When La6 Sb5 Te1 (space group No. 12) is calculated with r2SCAN+rVV10, the mean Bader charge (La) is 1.59 e, the mean Bader charge (Sb) is -1.64 e and the mean Bader charge (Te) is -1.34 e.

When Au1 Ge13 P1 Si17 (space group No. 1) is calculated with r2SCAN, the mean Bader charge (Au) is -0.87 e, the mean Bader charge (Ge) is -0.15 e, the mean Bader charge (Si) is 0.21 e and the mean Bader charge (P) is -0.81 e.